amorphous phase of In-Ga-Zn-O with 2:1:1 cation stoichiometry, Zn atom (bonded to 4 O; 3.13 Å from the defect) at an O vacancy holding two H (charge +2; as one H on metal and a hydroxyl; the missing O was bonded to 2 Ga and 1 Zn; nearest metals Ga at 1.8 Å, Ga at 1.9 Å, Zn at 2.1 Å, Ga at 2.5 Å and Ga at 3.7 Å); HSE06 on r2SCAN geometries (remark: such values missed their lab check; a learned potential made the glass); quadrupole coupling C_Q of ⁶⁷Zn -29.7 MHz
amorphous In-Ga-Zn oxide (In:Ga:Zn = 3:1:2), Zn atom (bonded to 5 O at 1.90 to 2.35 Å), defect-free, quenched sample 3; r2SCAN with semicore states (remark: such values missed their lab check; a learned potential made the glass); quadrupole coupling C_Q of ⁶⁷Zn -28.3 MHz
amorphous phase of In-Ga-Zn-O with 1:3:6 cation stoichiometry, Zn atom (bonded to 4 O; to 5 O without the defect; 2.88 Å from the defect) at an O vacancy holding one H (charge +1; as H on metal; the missing O was bonded to 1 Ga and 3 Zn; nearest metals Zn at 1.7 Å, Zn at 1.9 Å, Zn at 2.2 Å, Ga at 2.9 Å and Zn at 2.9 Å); DFT (r2SCAN) (remark: such values missed their lab check; a learned potential made the glass); quadrupole coupling C_Q of ⁶⁷Zn 45.1 MHz; field-gradient asymmetry η 0.28
amorphous InZnO_x (In/Zn = 1/3), Zn atom (bonded to 4 O; 3.98 Å from the defect) at interstitial H (charge -1; as H on metal; nearest metals Zn at 1.7 Å, Zn at 1.8 Å, Zn at 2.5 Å, Zn at 2.6 Å and Zn at 3.0 Å); DFT (r2SCAN) (remark: such values missed their lab check; a learned potential made the glass; usually not the lowest form at this charge; includes a lasting rearrangement of the glass); quadrupole coupling C_Q of ⁶⁷Zn -25.8 MHz; field-gradient asymmetry η 0.78
low-density amorphous InGaZnO$_4$ (4.75 g/cm³), Zn atom (bonded to 4 O; 2.76 Å from the defect) at interstitial H (charge +1; as a hydroxyl; nearest metals Zn at 2.4 Å, In at 2.5 Å, Zn at 2.8 Å, Zn at 2.9 Å and Ga at 3.2 Å); LAK on r2SCAN geometries (remark: such values missed their lab check; a learned potential made the glass; includes a lasting rearrangement of the glass); quadrupole coupling C_Q of ⁶⁷Zn 23.7 MHz
amorphous In-Ga-Zn oxide (In:Ga:Zn = 5:1:3), Zn atom (bonded to 4 O at 1.94 to 2.07 Å), defect-free, quenched sample 4; r2SCAN with semicore states (remark: such values missed their lab check; a learned potential made the glass); quadrupole coupling C_Q of ⁶⁷Zn 19.4 MHz
amorphous phase of In-Ga-Zn-O with 1:1:2 cation stoichiometry, Zn atom (bonded to 3 O at 1.89 to 1.95 Å), melt-quench model no. 4, without defects; HSE06 on r2SCAN geometries (remark: such values missed their lab check; a learned potential made the glass); quadrupole coupling C_Q of ⁶⁷Zn 50.8 MHz
amorphous InZnO_x (In/Zn = 5/1), Zn atom (bonded to 4 O; 3.25 Å from the defect) at an O vacancy (charge +2; the missing O was bonded to 4 In; nearest metals In at 2.3 Å, In at 2.5 Å, In at 2.6 Å, In at 2.7 Å and Zn at 3.2 Å); DFT (r2SCAN) (remark: such values missed their lab check; a learned potential made the glass; the sign means little, as η is near 1); quadrupole coupling C_Q of ⁶⁷Zn 17.7 MHz; field-gradient asymmetry η 0.90
amorphous Ga-Zn oxide (Ga:Zn = 1:5), Zn atom (bonded to 4 O at 1.89 to 2.13 Å) (the lower in coupling of 2 such), defect-free, quenched sample 1; LAK on r2SCAN geometries (remark: such values missed their lab check; a learned potential made the glass); quadrupole coupling C_Q of ⁶⁷Zn 28.3 MHz
amorphous phase of In-Ga-Zn-O with 2:1:2 cation stoichiometry, Zn atom (bonded to 4 O; 3.15 Å from the defect) at an O vacancy holding two H (charge +2; as one H on metal and a hydroxyl; the missing O was bonded to 2 In, 1 Ga and 1 Zn; nearest metals Zn at 1.9 Å, In at 2.2 Å, Ga at 2.4 Å, In at 2.6 Å and Zn at 3.2 Å); HSE06 on r2SCAN geometries (remark: such values missed their lab check; a learned potential made the glass; the sign means little, as η is near 1); quadrupole coupling C_Q of ⁶⁷Zn -22.3 MHz
amorphous phase of In-Ga-Zn-O with 1:1:4 cation stoichiometry, Zn atom (bonded to 5 O at 1.92 to 2.38 Å), melt-quench model no. 2, without defects; HSE06 on r2SCAN geometries (remark: such values missed their lab check; a learned potential made the glass); quadrupole coupling C_Q of ⁶⁷Zn -16.7 MHz
amorphous InZnO_x (In/Zn = 1/5), Zn atom (bonded to 4 O and 1 H; to 5 O without the defect; 1.92 Å from the defect) at interstitial H (charge -1; as H on metal; nearest metals Zn at 1.7 Å, Zn at 1.9 Å, In at 2.5 Å, Zn at 2.6 Å and Zn at 2.7 Å); LAK on r2SCAN geometries (remark: such values missed their lab check; a learned potential made the glass; usually not the lowest form at this charge); quadrupole coupling C_Q of ⁶⁷Zn 21.2 MHz